Computed values

compound, space group, system, method, remark, result
Zr3Si2As4, "P4/nmm, No. 129", "(001) surface plane, slab: large", RPBE, -, DFT-RPBE adsorption energy E_ads of H -0.23 eV
Pd8AsS, "P-4, No. 81", -, RPBE, -, DFT-RPBE adsorption energy E_ads of H -0.27 eV
Th3As5S, "C2/m, No. 12", (001) surface plane, RPBE, -, DFT-RPBE adsorption energy E_ads of H -0.01 eV; RPBE-calculated adsorption energy E_ads for OH -0.08 eV; RPBE-calculated ΔE_ads(H) − ΔE_ads(OH) 0.07 eV
LiTiO2, I41/amd, "(100) surface, slab: large", RPBE, -, DFT-RPBE adsorption energy E_ads of H -0.18 eV
TaHf2C3, "P-3m1, No. 164", "(10-12) surface plane, slab: large", RPBE, -, DFT-RPBE adsorption energy E_ads of H -0.15 eV
RuP, "P2_13, No. 198", (111) surface plane, RPBE, -, DFT-RPBE adsorption energy E_ads of H -0.53 eV
Al4Ga2MnTa, "P4/mmm, No. 123", "(112) surface plane, slab: large", RPBE, -, DFT-RPBE adsorption energy E_ads of H -0.21 eV
Zn3Cu2Ni2Ge, "R-3m, No. 166", (01-18) surface plane, RPBE, relaxed again to a volume 9% larger than its try's, DFT-RPBE adsorption energy E_ads of H -0.08 eV
Ta3Al2C, P4132, (110) surface, RPBE, -, DFT-RPBE adsorption energy E_ads of H -1.09 eV
Co2GeAs, Pmn21, "(101) surface, slab: large", RPBE, -, DFT-RPBE adsorption energy E_ads of H -0.21 eV; DFT-RPBE adsorption energy E_ads of S -0.95 eV; difference in energy of adsorption (H minus S) at the GGA-RPBE level 0.74 eV
InAu7CuNb, "Cm, No. 8", (001) surface plane, RPBE, -, DFT-RPBE adsorption energy E_ads of H 0.05 eV
NiCu5Ge2, P4/mmm, "(112) surface, slab: large", RPBE, -, DFT-RPBE adsorption energy E_ads of H -0.31 eV; DFT-RPBE adsorption energy E_ads of S -0.99 eV; difference in energy of adsorption (H minus S) at the GGA-RPBE level 0.68 eV